DFT results

O impurity at the Sigma 11 (332) symmetric tilt boundary about [1-10] in fcc Cu, solute swapped for a Cu atom 0.9 Å from the plane of the boundary, one per 1.20 nm² of boundary area
functional: DFT (r2SCAN)
remark: this method missed its lab check; the solute relaxes over 1 Å off that site
solute trapping energy relative to an interstitial site in bulk Cu, negative if trapped: -0.60 eV